Computed values

* ZnO, Sn<sub>Zn</sub>–Cu<sub>Zn</sub> pair, +2 charge state, S = 1/2, symmetry close to C1: DD-PBE0 on HSE06 geometries total net spin on copper atoms 0.76 electrons, total net spin on oxygen atoms 0.22 electrons, total net spin on tin atoms 0.00 electrons, total net spin on zinc atoms 0.01 electrons